DFT results

r²SCAN predicts that K2Na3O6Os (C2/m, monoclinic) has an E_coh (SOC) of 4.03 eV/atom. r²SCAN gives Rb3Ir2H9 (P63/mmc) an E_coh (SOC) of 2.96 eV/atom. r²SCAN gives Lu2O12W3 (C2/c, monoclinic) an E_coh (SOC) of 6.66 eV/atom. r²SCAN gives IrNiTiZn (F-43m, cubic) an E_coh (SOC) of 4.85 eV/atom. r²SCAN gives La2MgO6Pt (R-3, rhombohedral) an E_coh (SOC) of 5.91 eV/atom. r²SCAN predicts that CaTa2O6 (P42/mnm) has an E_coh (SOC) of 7.01 eV/atom. r²SCAN gives O12Rb2RuTa3 (R-3m, rhombohedral) an E_coh (SOC) of 5.95 eV/atom. r²SCAN gives N4Na6W (P63mc, hexagonal) an E_coh (SOC) of 3.46 eV/atom. r²SCAN gives F8H2Na2Pt (C2/m, monoclinic) an E_coh (SOC) of 3.59 eV/atom. r²SCAN predicts that double perovskite Ca2MgO6W has an E_coh (SOC) of 6.06 eV/atom. r²SCAN gives Na2MnHfS4 (P2/m) an E_coh (SOC) of 4.43 eV/atom. r²SCAN predicts that La6Ru2Ir (C2/m) has an E_coh (SOC) of 4.97 eV/atom.